First-principles data

* La2MnTiO6 in P21/c, (010) surface: r2SCAN meta-GGA γ_surf 1.08 J/m2
* Sr3AuZr4(AsO4)8 in P1, (1-10) surface: GGA-PBEsol (remark: may be polar) γ_surf 0.59 J/m2
* YRe2 in P63/mmc, (10-10) surface: r2SCAN meta-GGA γ_surf 2.14 J/m2
* TiV4W in #216, (111) surface: r2SCAN meta-GGA γ_surf 2.70 J/m2
* Cd2Sn2As3P in C2, (110) surface: r2SCAN meta-GGA γ_surf 0.69 J/m2
* hexagonal WC in P-6m2, (30-31) surface: r2SCAN meta-GGA γ_surf 4.01 J/m2; vs experimental value: WC (P-6m2): mean surface energy = 2.8 J/m²
* La3O3Se in #12, (40-1) surface: r2SCAN meta-GGA γ_surf 0.51 J/m2
* Ta3Nb2Ge4 in #14, (110) surface: r2SCAN meta-GGA γ_surf 1.73 J/m2
* Ta2ZnGa2Al3 in P-4m2, (001) surface: r2SCAN meta-GGA γ_surf 1.81 J/m2
* alpha-PbO2-type germanium dioxide in #60, (001) surface: GGA-PBEsol γ_surf 1.41 J/m2
* Ag8Sn3RuTe4S8 in #42, (010) surface: r2SCAN+rVV10 γ_surf 0.40 J/m2
* BaO3 in #41, (120) surface: r2SCAN meta-GGA (remark: may be polar) γ_surf 0.66 J/m2
* ScZrN2 in #194, (10-11) surface: r2SCAN meta-GGA γ_surf 2.07 J/m2
* Cu4ZrTe4 in #121, (001) surface: r2SCAN+rVV10 γ_surf 0.62 J/m2
* pentaniobium trisilicide in #140, (101) surface: r2SCAN meta-GGA γ_surf 2.67 J/m2
* TiB12 in #225, (110) surface: r2SCAN+rVV10 γ_surf 2.50 J/m2